Relaxed structures from a DFT study of S on Si's site next to Se on Si's site in Si (Fd-3m)

They can include metastable forms, forms that only their symmetry keeps from distorting, and reference structures, such as a clean host or a free molecule. Many lattices were held, and may come from another functional. Learned potentials proposed many of the starting structures, and made any amorphous part.

A supercell with the defect (1 S, 1 Se and 214 Si atoms, charge +1, net moment 1 μB), relaxed in r2SCAN:
216
Lattice="16.3327 0 0 0 0 16.3327 0 -16.3327 0" pbc="T T T"
Si 0.685 -15.651 0.679
Si 6.148 -15.688 0.667
Si 11.683 -15.539 0.686
Si 3.415 -12.944 0.682
Si 8.85 -12.92 0.676
Si 14.322 -12.899 0.679
Si 0.685 -10.203 0.684
Si 6.123 -10.212 0.683
Si 11.57 -10.203 0.679
Si 3.382 -7.506 0.692
Si 8.841 -7.494 0.688
Si 14.277 -7.473 0.682
Si 0.676 -4.765 0.683
Si 6.062 -4.826 0.718
Si 11.533 -4.741 0.667
Si 3.394 -2.047 0.688
Si 14.302 -2.038 0.676
S 8.533 -2.355 0.995
Si 4.785 -14.314 2.042
Si 10.201 -14.296 2.022
Si 15.655 -14.289 2.035
Si 2.047 -11.577 2.038
Si 7.485 -11.57 2.043
Si 12.932 -11.566 2.035
Si 4.756 -8.861 2.046
Si 10.208 -8.85 2.044
Si 15.644 -8.841 2.038
Si 2.028 -6.133 2.046
Si 12.907 -6.103 2.041
Si 15.652 -3.403 2.044
Si 2.038 -0.681 2.044
Si 12.925 -0.688 2.022
Si 7.47 -6.154 2.059
Si 10.171 -3.49 2.13
Si 4.734 -3.418 2.059
Si 7.398 -0.718 2.129
Si 3.404 -15.659 3.404
Si 8.862 -15.687 3.38
Si 14.284 -15.649 3.391
Si 0.682 -12.933 3.401
Si 6.13 -12.941 3.4
Si 11.572 -12.937 3.391
Si 3.399 -10.219 3.409
Si 8.846 -10.211 3.405
Si 14.289 -10.206 3.401
Si 0.669 -7.489 3.409
Si 6.11 -7.508 3.42
Si 11.562 -7.484 3.404
Si 3.381 -4.779 3.42
Si 14.281 -4.758 3.4
Si 0.677 -2.043 3.405
Si 11.534 -2.027 3.38
Si 8.811 -4.827 3.467
Si 6.061 -2.077 3.467
Si 7.489 -14.314 4.745
Si 12.907 -3.399 4.745
Si 2.045 -14.292 4.76
Si 12.929 -14.292 4.757
Si 4.766 -11.579 4.764
Si 10.209 -11.575 4.757
Si 15.655 -11.567 4.758
Si 7.483 -8.86 4.773
Si 2.038 -8.85 4.765
Si 12.93 -8.844 4.76
Si 10.207 -6.156 4.797
Si 4.756 -6.133 4.774
Si 15.642 -6.122 4.764
Si 2.028 -3.405 4.773
Si 7.47 -3.418 4.794
Si 4.733 -0.682 4.797
Si 10.206 -0.683 4.775
Si 15.646 -0.68 4.757
Si 0.681 -15.654 6.118
Si 6.126 -15.659 6.126
Si 11.571 -15.65 6.124
Si 3.404 -12.936 6.126
Si 8.849 -12.943 6.114
Si 14.293 -12.928 6.117
Si 0.679 -10.21 6.126
Si 6.122 -10.219 6.131
Si 11.567 -10.207 6.118
Si 3.395 -7.493 6.133
Si 8.836 -7.505 6.146
Si 14.285 -7.485 6.126
Si 0.669 -4.767 6.131
Si 6.109 -4.779 6.148
Si 11.562 -4.762 6.126
Si 3.383 -2.052 6.146
Si 8.841 -2.047 6.134
Si 14.279 -2.04 6.114
Si 4.769 -14.294 7.485
Si 10.211 -14.29 7.482
Si 15.659 -14.286 7.474
Si 2.045 -11.569 7.483
Si 7.491 -11.578 7.482
Si 12.935 -11.562 7.474
Si 4.763 -8.851 7.49
Si 10.21 -8.852 7.491
Si 15.652 -8.844 7.483
Si 2.037 -6.125 7.49
Si 7.481 -6.134 7.501
Si 12.927 -6.12 7.485
Si 4.755 -3.407 7.501
Si 10.206 -3.404 7.49
Si 15.643 -3.398 7.483
Si 2.036 -0.678 7.491
Si 7.484 -0.683 7.491
Si 12.931 -0.678 7.482
Si 3.409 -15.657 8.847
Si 8.848 -15.651 8.842
Si 14.3 -15.649 8.832
Si 0.685 -12.93 8.842
Si 6.127 -12.934 8.847
Si 11.573 -12.921 8.832
Si 3.402 -10.211 8.849
Si 8.844 -10.204 8.843
Si 14.291 -10.204 8.842
Si 0.677 -7.486 8.85
Si 11.564 -7.48 8.848
Si 14.287 -4.761 8.847
Si 0.684 -2.045 8.843
Si 11.57 -2.041 8.842
Si 6.118 -7.492 8.86
Si 3.397 -4.769 8.859
Si 8.844 -4.766 8.851
Si 6.123 -2.045 8.851
Si 2.052 -14.288 10.201
Si 7.491 -14.293 10.206
Si 12.946 -14.275 10.184
Si 4.769 -11.57 10.206
Si 10.217 -11.552 10.188
Si 15.659 -11.562 10.199
Si 2.043 -8.845 10.207
Si 7.487 -8.845 10.216
Si 12.933 -8.837 10.201
Si 4.762 -6.126 10.22
Si 10.205 -6.12 10.214
Si 15.651 -6.119 10.207
Si 2.044 -3.401 10.216
Si 7.483 -3.405 10.209
Si 12.929 -3.397 10.207
Si 4.768 -0.684 10.214
Si 10.213 -0.676 10.197
Si 15.67 -0.672 10.189
Si 11.584 -15.637 11.535
Si 8.846 -12.901 11.539
Si 14.32 -2.042 11.539
Si 0.694 -15.651 11.559
Si 6.134 -15.653 11.576
Si 3.41 -12.931 11.567
Si 14.299 -12.922 11.559
Si 0.683 -10.205 11.568
Si 6.125 -10.21 11.572
Si 11.57 -10.194 11.559
Si 3.4 -7.488 11.576
Si 8.843 -7.475 11.583
Si 14.29 -7.478 11.567
Si 0.679 -4.763 11.572
Si 6.127 -4.761 11.58
Si 11.568 -4.754 11.577
Si 3.413 -2.045 11.583
Si 8.85 -2.039 11.557
Si 4.769 -14.295 12.931
Si 15.675 -14.276 12.913
Si 10.249 -14.229 12.867
Si 2.052 -11.564 12.924
Si 7.491 -11.569 12.929
Si 12.945 -11.546 12.913
Si 4.767 -8.847 12.932
Si 10.208 -8.843 12.928
Si 15.657 -8.836 12.924
Si 2.041 -6.121 12.932
Si 12.926 -6.119 12.931
Si 10.197 -3.383 12.936
Si 15.652 -3.397 12.929
Si 2.045 -0.68 12.928
Si 7.504 -0.691 12.935
Si 12.992 -0.639 12.867
Si 7.484 -6.106 12.955
Si 4.782 -3.404 12.955
Si 8.84 -15.54 14.176
Si 11.681 -2.047 14.177
Si 3.401 -15.651 14.288
Si 14.323 -15.637 14.275
Si 0.695 -12.922 14.287
Si 6.135 -12.94 14.29
Si 11.584 -12.898 14.275
Si 3.408 -10.211 14.294
Si 8.846 -10.204 14.289
Si 14.299 -10.194 14.288
Si 0.678 -7.48 14.294
Si 6.123 -7.487 14.3
Si 11.57 -7.487 14.288
Si 3.401 -4.766 14.3
Si 14.281 -4.753 14.29
Si 8.859 -4.742 14.327
Si 0.684 -2.042 14.289
Si 6.146 -2.029 14.327
Se 10.356 -0.532 15.503
Si 2.046 -14.29 15.65
Si 12.993 -14.228 15.611
Si 10.212 -11.559 15.646
Si 15.672 -11.549 15.642
Si 2.036 -8.852 15.649
Si 12.931 -8.842 15.65
Si 15.662 -0.676 15.646
Si 7.506 -14.299 15.66
Si 4.771 -11.576 15.653
Si 7.484 -8.851 15.655
Si 4.732 -6.157 15.656
Si 10.206 -6.136 15.655
Si 15.645 -6.118 15.653
Si 7.398 -3.489 15.689
Si 2.038 -3.404 15.655
Si 12.922 -3.382 15.66
Si 4.752 -0.683 15.655

A supercell with the defect (1 S, 1 Se and 62 Si atoms, charge +1, net moment 1 μB), relaxed in r2SCAN:
64
Lattice="10.8884 0 0 0 0 10.8885 0 -10.8885 0" pbc="T T T"
Si 6.149 -10.234 0.666
Si 0.783 -10.107 0.683
Si 3.405 -7.484 0.693
Si 8.846 -7.482 0.679
Si 6.069 -4.82 0.712
Si 0.654 -4.739 0.666
Si 3.407 -2.042 0.679
S 8.486 -2.401 1.042
Si 4.78 -8.865 2.032
Si 10.204 -8.851 2.022
Si 2.024 -6.108 2.032
Si 2.039 -0.685 2.023
Si 7.476 -6.147 2.053
Si 10.183 -3.486 2.127
Si 4.742 -3.412 2.052
Si 7.402 -0.707 2.126
Si 3.402 -10.214 3.39
Si 8.862 -10.234 3.379
Si 0.674 -7.486 3.39
Si 6.119 -7.508 3.412
Si 3.38 -4.769 3.411
Si 0.655 -2.027 3.38
Si 8.817 -4.82 3.459
Si 6.068 -2.072 3.459
Si 2.056 -8.832 4.735
Si 7.496 -8.867 4.75
Si 4.766 -6.122 4.761
Si 10.215 -6.14 4.779
Si 2.022 -3.392 4.751
Si 7.474 -3.414 4.785
Si 4.748 -0.674 4.779
Si 10.213 -0.676 4.761
Si 0.696 -10.191 6.093
Si 6.137 -10.217 6.128
Si 3.406 -7.483 6.12
Si 8.834 -7.484 6.124
Si 0.672 -4.752 6.128
Si 6.116 -4.771 6.148
Si 3.404 -2.054 6.124
Si 8.847 -2.042 6.119
Si 10.254 -8.798 7.436
Si 2.09 -0.634 7.435
Si 4.79 -8.833 7.47
Si 2.056 -6.098 7.47
Si 7.494 -6.11 7.505
Si 4.778 -3.393 7.505
Si 10.202 -3.383 7.49
Si 7.505 -0.687 7.49
Si 8.846 -10.108 8.744
Si 0.781 -2.041 8.744
Si 3.432 -10.192 8.83
Si 0.696 -7.456 8.831
Si 6.135 -7.489 8.854
Si 3.399 -4.752 8.854
Si 8.86 -4.74 8.874
Si 6.148 -2.028 8.873
Se 10.333 -0.556 10.084
Si 7.505 -8.853 10.211
Si 2.091 -8.797 10.163
Si 4.749 -6.139 10.202
Si 10.212 -6.123 10.203
Si 7.401 -3.486 10.234
Si 2.036 -3.383 10.211
Si 4.765 -0.675 10.203

A supercell with the defect (1 S, 1 Se and 62 Si atoms, charge +1, net moment 1 μB), relaxed in HSE06:
64
Lattice="10.8884 0 0 0 0 10.8885 0 -10.8885 0" pbc="T T T"
Si 6.149 -10.236 0.666
Si 0.782 -10.108 0.679
Si 3.404 -7.484 0.694
Si 8.846 -7.482 0.68
Si 6.069 -4.82 0.714
Si 0.652 -4.74 0.666
Si 3.406 -2.043 0.68
S 8.491 -2.396 1.036
Si 4.78 -8.866 2.032
Si 10.203 -8.852 2.021
Si 2.023 -6.108 2.032
Si 2.038 -0.686 2.022
Si 7.475 -6.147 2.053
Si 10.178 -3.485 2.126
Si 4.742 -3.413 2.053
Si 7.402 -0.711 2.125
Si 3.401 -10.215 3.39
Si 8.861 -10.236 3.379
Si 0.673 -7.487 3.39
Si 6.118 -7.51 3.412
Si 3.378 -4.77 3.412
Si 0.653 -2.027 3.38
Si 8.814 -4.819 3.459
Si 6.068 -2.074 3.459
Si 2.056 -8.832 4.734
Si 7.496 -8.868 4.75
Si 4.766 -6.123 4.761
Si 10.213 -6.139 4.778
Si 2.021 -3.392 4.75
Si 7.474 -3.414 4.786
Si 4.749 -0.675 4.778
Si 10.212 -0.676 4.762
Si 0.696 -10.192 6.093
Si 6.136 -10.218 6.128
Si 3.405 -7.483 6.121
Si 8.834 -7.484 6.124
Si 0.671 -4.751 6.128
Si 6.116 -4.772 6.148
Si 3.404 -2.054 6.124
Si 8.846 -2.042 6.12
Si 10.256 -8.796 7.435
Si 2.092 -0.632 7.435
Si 4.791 -8.832 7.47
Si 2.056 -6.097 7.47
Si 7.495 -6.11 7.506
Si 4.778 -3.393 7.506
Si 10.201 -3.382 7.491
Si 7.506 -0.687 7.491
Si 8.85 -10.107 8.744
Si 0.782 -2.038 8.744
Si 3.433 -10.191 8.831
Si 0.697 -7.455 8.831
Si 6.136 -7.489 8.855
Si 3.399 -4.752 8.855
Si 8.86 -4.74 8.875
Si 6.147 -2.028 8.875
Se 10.339 -0.55 10.077
Si 7.506 -8.853 10.212
Si 2.092 -8.796 10.162
Si 4.75 -6.139 10.202
Si 10.212 -6.124 10.203
Si 7.401 -3.486 10.238
Si 2.035 -3.382 10.212
Si 4.765 -0.676 10.203

A supercell with the defect (1 S, 1 Se and 62 Si atoms, charge +1, net moment 1 μB), relaxed in PBEsol:
64
Lattice="10.8884 0 0 0 0 10.8885 0 -10.8885 0" pbc="T T T"
Si 6.151 -10.228 0.66
Si 0.77 -10.119 0.667
Si 3.395 -7.494 0.699
Si 8.85 -7.479 0.676
Si 6.066 -4.822 0.708
Si 0.66 -4.737 0.661
Si 3.409 -2.039 0.676
S 8.416 -2.471 1.114
Si 4.785 -8.865 2.032
Si 10.208 -8.849 2.015
Si 2.023 -6.104 2.032
Si 7.481 -6.141 2.048
Si 4.747 -3.408 2.048
Si 2.04 -0.68 2.016
Si 10.197 -3.491 2.133
Si 7.397 -0.692 2.132
Si 3.404 -10.214 3.388
Si 8.868 -10.227 3.376
Si 0.674 -7.484 3.388
Si 6.124 -7.504 3.407
Si 3.383 -4.764 3.407
Si 0.662 -2.02 3.377
Si 8.821 -4.823 3.463
Si 6.065 -2.068 3.463
Si 7.498 -8.865 4.746
Si 2.061 -8.827 4.728
Si 2.023 -3.39 4.746
Si 4.77 -6.118 4.756
Si 10.214 -6.148 4.787
Si 7.478 -3.41 4.78
Si 4.74 -0.674 4.787
Si 10.216 -0.672 4.76
Si 0.702 -10.186 6.087
Si 6.139 -10.215 6.123
Si 3.41 -7.478 6.115
Si 8.829 -7.492 6.135
Si 6.12 -4.768 6.144
Si 0.674 -4.749 6.124
Si 3.396 -2.059 6.135
Si 8.849 -2.039 6.115
Si 10.265 -8.801 7.441
Si 2.087 -0.623 7.44
Si 4.797 -8.827 7.464
Si 2.062 -6.091 7.464
Si 7.494 -6.106 7.507
Si 4.783 -3.394 7.507
Si 10.206 -3.378 7.486
Si 7.51 -0.682 7.486
Si 3.44 -10.185 8.825
Si 8.858 -10.116 8.752
Si 0.703 -7.448 8.825
Si 0.772 -2.03 8.752
Si 6.137 -7.486 8.855
Si 3.402 -4.751 8.854
Si 8.866 -4.737 8.867
Si 6.151 -2.022 8.867
Se 10.272 -0.617 10.137
Si 7.511 -8.85 10.206
Si 2.086 -8.802 10.153
Si 4.741 -6.147 10.204
Si 10.217 -6.121 10.199
Si 7.398 -3.489 10.222
Si 2.038 -3.378 10.207
Si 4.767 -0.672 10.199

A supercell with the defect (1 S, 1 Se and 62 Si atoms, charge +1, net moment 1 μB), relaxed in RPBE:
64
Lattice="10.8884 0 0 0 0 10.8885 0 -10.8885 0" pbc="T T T"
Si 6.151 -10.23 0.663
Si 0.778 -10.111 0.675
Si 3.399 -7.49 0.697
Si 8.849 -7.48 0.678
Si 6.066 -4.823 0.711
Si 0.659 -4.738 0.663
Si 3.409 -2.04 0.678
S 8.455 -2.433 1.075
Si 4.782 -8.866 2.031
Si 10.206 -8.849 2.019
Si 2.023 -6.107 2.031
Si 2.04 -0.682 2.02
Si 7.478 -6.145 2.05
Si 10.193 -3.493 2.133
Si 4.744 -3.411 2.051
Si 7.396 -0.696 2.132
Si 3.403 -10.214 3.389
Si 8.865 -10.229 3.377
Si 0.674 -7.485 3.389
Si 6.121 -7.507 3.409
Si 3.381 -4.768 3.409
Si 0.66 -2.024 3.378
Si 8.818 -4.823 3.462
Si 6.065 -2.071 3.462
Si 7.497 -8.866 4.748
Si 2.06 -8.829 4.731
Si 2.022 -3.391 4.748
Si 4.768 -6.12 4.759
Si 10.215 -6.145 4.784
Si 7.476 -3.412 4.784
Si 4.744 -0.674 4.784
Si 10.214 -0.674 4.76
Si 0.699 -10.189 6.088
Si 6.138 -10.215 6.125
Si 3.408 -7.48 6.118
Si 8.83 -7.488 6.129
Si 6.118 -4.769 6.146
Si 0.672 -4.749 6.125
Si 3.4 -2.058 6.129
Si 8.848 -2.04 6.117
Si 10.26 -8.799 7.436
Si 2.09 -0.627 7.436
Si 4.795 -8.829 7.467
Si 2.059 -6.093 7.467
Si 7.494 -6.107 7.506
Si 4.78 -3.393 7.506
Si 10.204 -3.381 7.488
Si 7.507 -0.684 7.487
Si 8.852 -10.11 8.746
Si 0.779 -2.035 8.747
Si 3.437 -10.188 8.827
Si 0.699 -7.451 8.827
Si 6.137 -7.486 8.855
Si 3.401 -4.751 8.854
Si 8.863 -4.738 8.87
Si 6.149 -2.025 8.869
Se 10.294 -0.595 10.119
Si 7.508 -8.85 10.209
Si 2.089 -8.799 10.155
Si 4.743 -6.144 10.203
Si 10.215 -6.121 10.201
Si 7.396 -3.491 10.226
Si 2.038 -3.38 10.209
Si 4.767 -0.673 10.201
